| formula | system | theory | remark | ¹⁷O QCC (C_Q) [MHz] |
|---|---|---|---|---|
| reduced-density amorphous InGaZnO$_{4}$ (ρ = 4.75 g cm⁻³) | O atom (bonded to 3 In and 1 Ga; 3.66 Å from the defect) at an O vacancy holding one H (charge -1; as H on metal; the missing O was bonded to 1 In, 1 Ga and 1 Zn; nearest metals Zn at 1.6 Å, Ga at 2.0 Å, In at 2.5 Å, Ga at 3.2 Å and Zn at 3.7 Å) | HSE06 on r2SCAN geometries | such values missed their lab check; a learned potential made the glass; metals trap two of the electrons, and in HSE06 such forms are almost never as stable as charge +1; the sign means little, as η is near 1 | 2.69 |